Simulation summary

crystal  space group  case  theory  result
monoclinic ordered Ta0.75Nb0.25As  No. 5  -  DFT-HSE06  calculated energy band gap 0.00 eV
orthorhombic Sr4SeS2Te  No. 47  fixed Ba4SeS2Te cell  BEEF-vdW  calculated Eg (direct) 2.405 eV
tetragonal Ni-Cu-Zn compound NiCu6Zn  No. 123  -  DFT-r2SCAN  cell volume per atom 11.5 Å³ per atom
Mg2MnHgTe4  P3m1  on the lattice of Mg2CdHgTe4  DFT-PBEsol  maximum site-projected spin moment 4.420 Bohr magnetons